Computed values

r²SCAN+rVV10 predicts that orthorhombic C2N2Te3 (space group Pnma) has an electron band mass of 0.62 m_0.
WC predicts that rhombohedral Ca3SeO6 (space group R-3) has an electron band mass of 0.67 m_0.
HSE06 hybrid DFT predicts that CsScS2 (space group P63/mmc) (at 1.5 GPa) has an electron band mass of 0.50 m_0.
HSE06+D3(BJ) gives triclinic C6H2B2Cl2Se4 (space group P-1) (biaxial ε_∥ = -1%, (001) plane) an electron band mass of 1.17 m_0.
r2SCAN meta-GGA gives monoclinic lanthanum orthoniobate (remark: doubtful) an electron band mass of 1.33 m_0.
rev-vdW-DF2 gives orthorhombic carbon bisulfide (CS2) (space group Cmce) (remark: doubtful) an electron band mass of 1.01 m_0.
r²SCAN+rVV10 gives CH3GeNO (space group Pnma) an electron band mass of 1.13 m_0.
HSE06+D3 predicts that beta-acetonitrile (C2H3N) (space group Cmc21) (at 2 GPa) has an electron band mass of 1.03 m_0.
GLLB-SC gives trigonal CaZn2O3 (space group P3m1) an electron band mass of 0.33 m_0.
rev-vdW-DF2 predicts that tetragonal C2HgN2 (space group I-42d) (P = 6 GPa) has an electron band mass of 1.01 m_0.
PBEsol+D3 predicts that Rb2SiAsP (space group Ima2) (on the lattice of K2SiAsP) has an electron band mass of 0.61 m_0.
r2SCAN meta-GGA gives SrBi2TiO6 (space group R3) (at 6 GPa) (remark: doubtful) an electron band mass of 1.54 m_0.